Q: What does CCSD(T)//PBE0-D3(BJ) give for the gas-phase reaction Rh(Me-amd)(CO)2 → Rh(Me-amd)(CO) + CO (Me-amd: N,N'-dimethylacetamidinato) (remark: not checked against measurements)?
A: The bond dissociation enthalpy (BDE) at 298 K is 214.1 kJ mol⁻¹.